Calculated properties

Compound; Case; Theory; Remark; Energy of the transition state less that on the clean surface, both relative to the gas [eV]
reaction Rh(acac)(cod)* → Rh(acac)* + cod* on Rh(111) precovered with 0.6 acac per nm²; 1.57 nm² cell, acac: acetylacetonate, cod: 1,5-cyclooctadiene; rev-vdW-DF2; "this method missed its lab check on clean surfaces' barriers; the clean surface's value is doubtful; DFT didn't follow the whole path"; 0.31
reaction Ru(hfac)2(CO)2* + O* → Ru(hfac)(CO)2* + CF3C(O)2CHC(CF3)O* on Ru(0001) precovered with 5.0 O per nm²; 1.59 nm² cell, hfac: hexafluoroacetylacetonate; RPBE//rev-vdW-DF2; "only an estimate, as no saddle converged; the clean surface's cell may differ in width; the clean surface's value is doubtful; it binds differently on the clean surface"; 1.93
Ir(CH2CHCH2)3* → Ir(CH2CHCH2)2(CH2CCH2)* + H* on Ir(111) precovered with 5.6 CO/nm²; surface cell area 1.61 nm²; r2SCAN+rVV10//rev-vdW-DF2; "the same calculation in rev-vdW-DF2 missed its lab check on clean surfaces' barriers; the barrier may be too low, as DFT didn't follow the whole path; it binds differently on the clean surface"; 0.34
step 1,3-cyclohexadiene* → cyclo[CH2CHCHCHCHCH]* + H* on Mo(110) bearing a precoverage of 10.7 O atoms per nm²; 1.12 nm² cell, chd: 1,3-cyclohexadiene; optB88-vdW//rev-vdW-DF2; "the same calculation in rev-vdW-DF2 missed its lab check on clean surfaces' barriers; the layer has a lower arrangement that the search missed; the layer rearranges into a higher form than its reference, and a lower one may exist"; 0.62
Langmuir–Hinshelwood step NbBr5* + Si* → NbBr4* + SiBr* on Si-precovered (13.7 Si per nm²), Si-terminated NbSi2(10-12); surface cell area 1.53 nm²; RPBE//rev-vdW-DF2; "the layer has a lower arrangement that the search missed; the surface itself rearranges"; 1.04
reaction CO2* → CO* + O* on Si-terminated NiSi2(111) precovered with 7.8 CO per nm²; surface cell area 1.15 nm²; optB88-vdW//rev-vdW-DF2; "the same calculation in rev-vdW-DF2 missed its lab check on clean surfaces' barriers; the layer has a lower arrangement that the search missed; the barrier may be too high, as the path starts above the reactants' lowest state; the surface itself rearranges; the layer rearranges into a higher form than its reference, and a lower one may exist; the layer is metastable"; -0.33
reaction SiH3N(CH3)2* → N(CH3)2* + SiH3* on Co/Si-terminated CoSi(100) precovered with 1.9 (EtCp) per nm²; surface cell area 1.56 nm²; r2SCAN+rVV10//rev-vdW-DF2; "the same calculation in rev-vdW-DF2 missed its lab check on clean surfaces' barriers; the energy of spin polarization is rev-vdW-DF2's; only an estimate, as no saddle converged; the slab's lower magnetic state isn't used; the clean surface's cell may differ in width"; 0.54
elementary step Si3H8* → SiH3SiH2SiH2* + H* on RuSi(110) (CsCl structure, Ru/Si termination) precovered with 12.3 O nm⁻²; surface cell area 0.97 nm²; RPBE//rev-vdW-DF2; "the layer has a lower arrangement that the search missed; the surface itself rearranges; counts from the reactant's rearranged layer; the search may have missed a lower arrangement of the layer; may include a further rebuilding of the surface; the clean surface was searched harder than the layer; it binds differently on the clean surface"; 3.03
the reaction SiH3CH3* → SiH2CH3* + H* on Ni/Si-terminated NiSi(111) precovered with 1.9 dmap per nm²; 1.54 nm² cell, dmap: 1-dimethylamino-2-propoxide; RPBE//rev-vdW-DF2; "the layer has a lower arrangement that the search missed; the saddle has no imaginary mode on a rigid slab; the barrier may be too low, as DFT didn't follow the whole path; the clean surface's cell may differ in width"; 0.02
reaction Co(Me-amd)2* → Co(CH3NC(CH2)NCH3)(Me-amd)* + H* on Si-terminated CoSi2(111) precovered with 8.1 Cl per nm²; 1.49 nm² cell, Me-amd: N,N'-dimethylacetamidinate; rev-vdW-DF2; "this method missed its lab check on clean surfaces' barriers; the surface itself rearranges; the clean surface was searched harder than the layer; it binds differently on the clean surface"; 4.18
surface step SiH3N(CH3)2* → N(CH3)2* + SiH3* on Si-terminated tetragonal WSi2(112) with a preadsorbed Br coverage of 6.4 nm⁻²; surface cell area 1.24 nm²; optB88-vdW//rev-vdW-DF2; "the same calculation in rev-vdW-DF2 missed its lab check on clean surfaces' barriers; the layer has a lower arrangement that the search missed; the surface itself rearranges; it binds differently on the clean surface"; 2.13
reaction H2* + Cl* → HCl* + H* on Al-terminated γ-TiAl(110) precovered with 11.0 Cl per nm²; surface cell area 1.37 nm²; rev-vdW-DF2; "this method missed its lab check on clean surfaces' barriers; the layer has a lower arrangement that the search missed; the barrier may be too high, as the path starts above the reactants' lowest state; the surface itself rearranges; the layer rearranges into a lower form than its reference; may include a further rebuilding of the surface; the layer is metastable"; 1.22